BLYP gives a H$_\text{i}^{0}$ center in monoclinic C5 Hf5 N1 Ti1 in P2/m (relative to the pure elements, supercell of 24 atoms) (remark: doubtful: it includes the strain energy of another functional's geometry) a formation energy of 1.4 eV.
GGA-PBEsol gives an Al$_\text{Fe}^{0}$ center in hexagonal Al9 Ba1 Fe2 in P6/mmm (relative to the pure elements, supercell of 24 atoms) a formation energy of 2.3 eV.